Calculated properties

We ran PBEsol ΔSCF on r2SCAN+rVV10 geometries on a surface Si atom (bonded to F and 2 Si, and to C of the adsorbate; 1.3 Å below the adsorbate-free surface's top heavy atom) beside reacted hexafluoroacetylacetone (enol) (inserted into a surface Si-Si bond) on Si(100)-(2×1), with one F on each dimer atom (coverage 0.85 per nm²) (remark: its lab check passed, but had no case like this; other products may be lower) and found that its Si 2p3/2 binding energy (referenced to the vacuum level of the adsorbate-free surface, calibrated to one measured line) is 107.03 eV and its E$_{B}$(Si 2p3/2) − E$_{B}$(substrate Si 2p3/2) is 1.40 eV.
When gaseous Mg(NMe2)(OH) (name: (dimethylamido)(hydroxo)magnesium) is calculated with binary-encounter-Bethe (BEB) theory on G0W0 levels//ωB97X-D3(BJ) (remark: not checked against measurements), the electron kinetic energy at the ionisation cross-section peak (E$_{peak}$) is 72 eV.
When the reaction HfCp(NH)Cl2* → HfCpNCl2* + H* on Hf/N-terminated HfN(100) is calculated with r2SCAN+rVV10//rev-vdW-DF2 (remark: this method puts whole depositions too far uphill), the Δ$_{r}$E for separately adsorbed species is 0.27 eV.
We ran LAK on r2SCAN geometries on an O atom (bonded to 3 Ga; 2.85 Å from the defect) at an O vacancy (charge +2; the missing O was bonded to 3 Ga; nearest metals Ga at 2.0 Å, Ga at 2.2 Å, Ga at 2.6 Å, Ga at 3.1 Å and Ga at 3.4 Å) in amorphous-phase Ga$_{2}$O$_{3}$ (remark: such values missed their lab check; a learned potential made the glass) and found that its nuclear quadrupole coupling constant C_Q of ¹⁷O is 4.55 MHz.
When Sc on Hf's site next to a vacancy of O in HfZrO4 in Pc (polar orthorhombic phase, Hf and Zr in alternate (001) planes, charge 0, spin 1/2, on the O site with 2 Hf and 1 Zr at a mean 2.11 Å, about C1 symmetry, nucleus: Hf with 6 O at 2.02 to 2.22 Å, 3.61 Å from the atom with the most spin) is calculated with HSE06 hybrid DFT, the net unpaired spin inside the atomic Voronoi polyhedron is 0.155 electrons, the net s-electron spin within the atom's projector augmented-wave sphere is 0.002 electrons, the net p-electron spin within the atom's projector augmented-wave sphere is 0.005 electrons and the atomic d spin population ρ$_{d}$ (PAW sphere) is 0.054 electrons.
When the gas-phase oxidative addition TaHCp2 + Si2H6 → TaH(SiH3)2Cp2 is calculated with r2SCAN-D4//ωB97X-D3(BJ) (remark: the same calculation in ωB97M-V missed its lab check on transition metals' reaction enthalpies; strong spin-orbit coupling is left out), the enthalpy change of the reaction at 298 K is -164.0 kJ mol⁻¹.
We ran rev-vdW-DF2 + harmonic transition-state theory on inward diffusive transport of Si at the mixed Al–Ru termination of RuAl(110) (Si coverage 1.3 nm⁻², inward, lowest-energy surface site → lowest-energy site at 2.15–4.3 Å depth) (remark: not checked against measurements; the saddle leads to a state with a displaced host atom) and found that its log10 k (k in s⁻¹) at 200 °C is -40.9, its log10 k (k in s⁻¹) at 300 °C is -31.7 and its log10 k (k in s⁻¹) at 400 °C is -25.1.
When an O atom (bonded to 3 In and 1 Ga; 3.31 Å from the defect) at an O vacancy (charge +2; the missing O was bonded to 2 In and 1 Ga; nearest metals In at 2.2 Å, In at 2.2 Å, Ga at 2.9 Å, In at 3.1 Å and Ga at 3.2 Å) in amorphous InGaO_x (In/Ga = 2/1) is calculated with r2SCAN meta-GGA (remark: such values missed their lab check; a learned potential made the glass; the sign means little, as η is near 1), the nuclear quadrupole coupling constant C_Q of ¹⁷O is -2.23 MHz and the electric field gradient asymmetry parameter is 0.93.